DFT results

Within rVV10, the Se_i^× defect in MoNb3S7Se in R3m, no. 160 (36-atom supercell) is found to have a density of states within about 0.4 eV of the Fermi energy of 0.584 states/eV per atom.